## C-type Y₂O₃, O-O pair (Oᵢ–Oᵢ), charge +1, spin 1/2, about C1 symmetry, nucleus: O with 4 Y at 2.21 to 2.33 Å, 2.88 Å from the atom with the most spin
DD-PBE0 on HSE06 geometries results
a_iso(¹⁷O): -3.48 MHz
¹⁷O dipolar hyperfine coupling T (A∥ = a_iso + 2T): -3.33 MHz
CQ(¹⁷O): -0.94 MHz
local spin population from Voronoi analysis: 0.017 electrons

## monoclinic HfO2 (P21/c), In on Hf's site next to Sn on Hf's site, charge 0, spin 1/2, about C1 symmetry, nucleus: O with 3 Hf at 2.03 to 2.16 Å, 2.77 Å from the atom with the most spin
r²SCAN on HSE06 geometries results
remark: a lower, rearranged state exists; in a test radical the isotropic part was over 25% off the all-electron value
a_iso(¹⁷O): -11.3 MHz
¹⁷O dipolar hyperfine coupling T (A∥ = a_iso + 2T): -11.7 MHz

## tetragonal GeO₂, Mn at the Ge position, charge 0, spin 3/2, about D2h symmetry, nucleus: O with 3 Ge at 1.88 to 1.92 Å, 4.32 Å from the atom with the most spin, mean of 2 alike
HSE06 results
a_iso(¹⁷O): 0.32 MHz
¹⁷O dipolar hyperfine coupling T (A∥ = a_iso + 2T): 0.24 MHz
CQ(¹⁷O): 8.10 MHz
EFG asymmetry parameter η: 0.11
local spin population from Voronoi analysis: -0.005 electrons
l = 1 component of the spin population in the atom's PAW sphere: -0.004 electrons

## α-Al₂O₃, F-Ga pair (F(O)–Ga(Al)), charge 0, spin 1/2, about C1 symmetry, nucleus: O with 3 Al at 1.82 to 1.92 Å and 1 Ga at 1.94 Å, 1.94 Å from the atom with the most spin
DD-PBE0 on HSE06 geometries results
remark: this charge is never the stable one
a_iso(¹⁷O): -121 MHz
¹⁷O dipolar hyperfine coupling T (A∥ = a_iso + 2T): -14.7 MHz
CQ(¹⁷O): 2.06 MHz
local spin population from Voronoi analysis: 0.093 electrons

## sinoite (Si₂N₂O), Mn at the Si position, charge 0, spin 3/2, about C1 symmetry, nucleus: O with 1 Si at 1.62 Å and 1 Mn at 1.77 Å, 1.77 Å from the atom with the most spin
r²SCAN on HSE06 geometries results
remark: in a test radical the isotropic part was over 25% off the all-electron value
a_iso(¹⁷O): -8.58 MHz
¹⁷O dipolar hyperfine coupling T (A∥ = a_iso + 2T): -4.68 MHz

## A-La₂O₃, Hf-Zr pair (Hf(La)–Zr(La)), charge +1, spin 1/2, about Cs symmetry, nucleus: O with 1 Zr at 2.07 Å and 3 La at 2.40 to 2.44 Å, 2.07 Å from the atom with the most spin, mean of 2 alike
PBEsol on HSE06 geometries results
remark: this charge is never the stable one
a_iso(¹⁷O): -0.78 MHz
¹⁷O dipolar hyperfine coupling T (A∥ = a_iso + 2T): -3.67 MHz
local spin population from Voronoi analysis: 0.059 electrons

## α-quartz SiO₂, Hf-O pair (Hf(Si)–Oᵢ), charge +2, spin 1, about C1 symmetry, nucleus: O with 2 Si at 1.61 to 1.62 Å, 2.57 Å from the atom with the most spin
DD-PBE0 on HSE06 geometries results
a_iso(¹⁷O): -2.02 MHz
¹⁷O dipolar hyperfine coupling T (A∥ = a_iso + 2T): -1.28 MHz
CQ(¹⁷O): -5.44 MHz
local spin population from Voronoi analysis: 0.009 electrons

## rutile SnO2 (P42/mnm), Nb on Sn's site next to Zn on Sn's site, charge 0, spin 1/2, about Cs symmetry, nucleus: O with 2 Sn at 2.14 to 2.17 Å and 1 Zn at 2.27 Å, with the most spin
PBEsol on HSE06 geometries results
a_iso(¹⁷O): -19.7 MHz
¹⁷O dipolar hyperfine coupling T (A∥ = a_iso + 2T): -75.5 MHz
CQ(¹⁷O): -4.86 MHz
local spin population from Voronoi analysis: 0.531 electrons

## monoclinic ZrO₂, Ca-N pair (Ca(Zr)–N(O)), charge +2, spin 1/2, on the O site with 3 Zr at a mean 2.09 Å, about C1 symmetry, nucleus: O with 4 Zr at 2.11 to 2.29 Å, 2.56 Å from the atom with the most spin
r²SCAN on HSE06 geometries results
remark: in a test radical the isotropic part was over 25% off the all-electron value
a_iso(¹⁷O): -9.89 MHz
¹⁷O dipolar hyperfine coupling T (A∥ = a_iso + 2T): -3.11 MHz

## zircon-type HfSiO₄, Cu at the Hf position, charge +1, spin 2, about C1 symmetry, nucleus: O with 1 Si at 1.71 Å and 1 Hf at 2.39 Å, 2.45 Å from the atom with the most spin
r²SCAN on HSE06 geometries results
remark: a lower, rearranged state exists; in a test radical the isotropic part was over 25% off the all-electron value
a_iso(¹⁷O): -24.4 MHz
¹⁷O dipolar hyperfine coupling T (A∥ = a_iso + 2T): -27.7 MHz

## HfZrO4 (Pc), W on Hf's site next to a vacancy of Zr, polar orthorhombic phase, Hf and Zr in alternate (001) planes, charge -3, spin 1/2, about C1 symmetry, nucleus: O with 1 W at 1.77 Å and 1 Zr at 2.20 Å, 1.77 Å from the atom with the most spin
HSE06 results
a_iso(¹⁷O): 2.32 MHz
¹⁷O dipolar hyperfine coupling T (A∥ = a_iso + 2T): -3.23 MHz
CQ(¹⁷O): 1.33 MHz
EFG asymmetry parameter η: 0.57
local spin population from Voronoi analysis: -0.016 electrons
spin-up minus spin-down s occupation in the atom's PAW sphere: -0.001 electrons

## InGaZnO₄ (P2/m), O-site vacancy, Ga and Zn ordered in rows, charge +1, spin 1/2, on the O site with 3 In and 1 Zn at a mean 2.12 Å, about Cs symmetry, nucleus: O with 1 Ga at 1.99 Å and 3 In at 2.18 to 2.23 Å, 2.18 Å from the atom with the most spin, mean of 2 alike
DD-PBE0 on HSE06 geometries results
remark: this charge is never the stable one
a_iso(¹⁷O): -66.9 MHz
¹⁷O dipolar hyperfine coupling T (A∥ = a_iso + 2T): -8.61 MHz
CQ(¹⁷O): -1.63 MHz
local spin population from Voronoi analysis: 0.058 electrons

## C (Fd-3m), O-O pair (O(C)–O(C)), charge -1, spin 1/2, about Cs symmetry, nucleus: O with 2 C at 1.38 Å, part of the defect, 2.04 Å from the atom with the most spin
PBEsol on HSE06 geometries results
a_iso(¹⁷O): -104 MHz
¹⁷O dipolar hyperfine coupling T (A∥ = a_iso + 2T): -13.8 MHz
CQ(¹⁷O): -12.2 MHz
local spin population from Voronoi analysis: 0.084 electrons

## MgO, Li-vacancy pair (Li(Mg)–V(Mg)), charge -1, spin 1, about C2v symmetry, nucleus: O with 6 Mg at 2.08 to 2.14 Å, 2.93 Å from the atom with the most spin, mean of 4 alike
DD-PBE0 on HSE06 geometries results
a_iso(¹⁷O): -1.15 MHz
¹⁷O dipolar hyperfine coupling T (A∥ = a_iso + 2T): -1.80 MHz
CQ(¹⁷O): -0.54 MHz
local spin population from Voronoi analysis: 0.018 electrons

## rutile TiO₂, Pd at the Ti position, charge +1, spin 1/2, about C1 symmetry, nucleus: O with 2 Ti at 1.93 to 1.97 Å and 1 Pd at 1.96 Å, 3.89 Å from the atom with the most spin
PBEsol on HSE06 geometries results
remark: a lower, rearranged state exists
a_iso(¹⁷O): -0.65 MHz
¹⁷O dipolar hyperfine coupling T (A∥ = a_iso + 2T): -11.5 MHz
CQ(¹⁷O): -5.17 MHz
local spin population from Voronoi analysis: 0.063 electrons

## beta-Ga2O3 (C2/m), Li on Ga's site next to Ti on Ga's site, charge +1, spin 1, on the Ga site with 4 O at a mean 1.84 Å and the Ga site with 6 O at a mean 2.00 Å, about C1 symmetry, nucleus: O with 2 Ga at 1.89 to 2.01 Å and 1 Li at 1.93 Å, with the most spin
DD-PBE0 on HSE06 geometries results
a_iso(¹⁷O): -31.0 MHz
¹⁷O dipolar hyperfine coupling T (A∥ = a_iso + 2T): -63.5 MHz
CQ(¹⁷O): -12.5 MHz
local spin population from Voronoi analysis: 0.831 electrons